Formula & Case & Theory & Remark & Result \\
\hline
a free-standing (11-20) film of 10 cation layers cut from wurtzite (P63mc) AlN & in-plane lattice relaxed, with areas as cut, bare & r2SCAN+rVV10 & not checked against measurements & ⟨dM–N⟩ for surface μ_3-N 1.81 Å; mean Bader charge of 3-coordinate nitrogen at the surface -2.34 e \\
free-standing wz-GaN(10-10) (bulk space group P6_3mc, thickness of 3 cation layers) & unpassivated & r2SCAN+rVV10 & not checked against measurements & ⟨dM–N⟩ for surface μ_3-N 1.86 Å; mean Bader charge of 3-coordinate nitrogen at the surface -1.54 e; ⟨dM–N⟩ for surface μ_4-N 1.94 Å; mean Bader charge of 4-coordinate nitrogen at the surface -1.59 e \\